Computed values

We ran r²SCAN on O vacancy near the amorphous HfO$_{2}$/amorphous In$_{2}$O$_{3}$ interface (z = 5.4 Å into amorphous HfO$_{2}$, with z = 0 at interface 1) (remark: one site in one model; one charge is only metastable; a nearby site is lower; a lower state of another sort isn't counted; a lower structure may be missing; the same calculation in HSE06 missed its lab check) and found that its +2/+1 CTL referenced to the VBM of amorphous In$_{2}$O$_{3}$ is 2.97 eV and its +2/0 CTL referenced to the VBM of amorphous In$_{2}$O$_{3}$ is 2.63 eV.